compound  symmetry  theory  result
normal spinel Mg2SnO4  Fd-3m  r2SCAN  formation energy per atom -2.5 eV atom⁻¹
Lu2PtRh3  R-3m, rhombohedral  PBEsol  volume 17 Å³/atom
Cs2MgI2Cl2  I4/mmm  r2SCAN+rVV10  calculated band gap 4.1 eV
Cs2CuScCl6  Fm-3m  HSE06  volume 27 Å³/atom